Calculated properties

compound & symmetry & case & method & lowest optical phonon at the zone centre (negative if imaginary) [cm⁻¹] \\
\hline
cubic AlZnMgCa & F$\bar{4}$3m, cubic & at 6 GPa & PET-MAD-S 1.6 (machine-learned potential) & 126.7 \\